Simulation summary

With r²SCAN, we obtain for Gd3Mg3CuAl2 (P-62m) a Gd 5d PDOS at E_F (states/eV/Gd atom) of 0.69, a Gd 4f PDOS at E_F (states/eV/Gd atom) of 0.020, a Cu 3d PDOS at E_F (states/eV/Cu atom) of 0.035 and an Al 3p PDOS at E_F (states/eV/Al atom) of 0.40. With r²SCAN, we obtain for HfVGe (P4/nmm) a Fermi-level density of states g(E_F) in the presence of SOC of 0.40 per eV per atom. With r²SCAN, we obtain for CuAu3Ga (P-1) a mean atomic volume of 16 Å^3/atom. Calculations on ScPdPtAg (Pmmm) with r²SCAN yield an E_f of -0.8 eV/atom. Calculations on Cu4AuZn4 (I4/mmm) with r²SCAN yield an E_f of -0.1 eV/atom. Calculations on Ag2Ta3TeS6 (Amm2) with r²SCAN yield a hyperbolic bandwidth of 0.13 eV and an average interband contribution to Im(ε) in the 800–2500 nm range of 1.9. Calculations on RbKI2 (R-3m) with r2SCAN+rVV10 yield a n(Rb 4p) per atom summed over filled states of 6.0, a barycentre of the filled part of the Rb 4p band referenced to the valence band edge E_v of -9.40 eV, a n(K 3p) per atom summed over filled states of 6.0, a barycentre of the filled part of the K 3p band referenced to the valence band edge E_v of -12.24 eV, a n(I 5p) per atom summed over filled states of 5.7 and a barycentre of the filled part of the I 5p band referenced to the valence band edge E_v of -0.52 eV. Calculations on Pd2Cu3Zn4 (C2/m) with r²SCAN yield a n(Pd 4d) per atom summed over filled states of 9.6, a normalized first moment of the occupied Pd 4d projected density of states about E_F of -3.46 eV, a n(Cu 3d) per atom summed over filled states of 9.8, a normalized first moment of the occupied Cu 3d projected density of states about E_F of -3.10 eV, a n(Zn 3d) per atom summed over filled states of 10 and a normalized first moment of the occupied Zn 3d projected density of states about E_F of -7.65 eV. With r2SCAN+rVV10, we obtain for TiNbS4 (C2/m) a single-crystal elastic constant C46 of -17.8 GPa. With r²SCAN, we obtain for CaYZnIn (P4mm) a molecular-field ordering temperature of 70 K, a θ_CW of 70 K and a spin-wave bandwidth of 254 meV. With r2SCAN+SOC, we obtain for Cs4Li2BiSb (P-6m2) a spin splitting ΔE_VB of 0.00 meV and a spin-splitting energy ΔE (CB) of 0.00 meV. With r²SCAN, we obtain for MnRuIr2 (P4/mmm) a nearest-neighbour Mn–Ir distance of 2.68 angstrom and a nearest-neighbour Ru–Ir distance of 2.68 angstrom. Calculations on KHg5Cl11 (C2/m) with r2SCAN+rVV10 yield a principal component of the electric field gradient at the potassium site of -1.29 ×10²¹ V/m², a potassium electric field gradient (EFG) asymmetry parameter of 0.54, a modulus of the potassium nuclear quadrupole coupling e²Qq/h of 1.88 MHz and a frequency of the uppermost K NQR line of 0.984 MHz. With r²SCAN, we obtain for La11Rh4Ag9 (Cmmm) an average atomic basin volume of lanthanum from Bader analysis of 23.7 Å3, an average atomic basin volume of rhodium from Bader analysis of 23.9 Å3 and an average atomic basin volume of silver from Bader analysis of 28.7 Å3. With r2SCAN+rVV10, we obtain for PbBiBr5 (P21/m) a mean atomic volume of 32 Å^3/atom. With r2SCAN+U, we obtain for ZnCoPu2O8 (Cmmm) an electron effective mass m* of 3.50 m_0.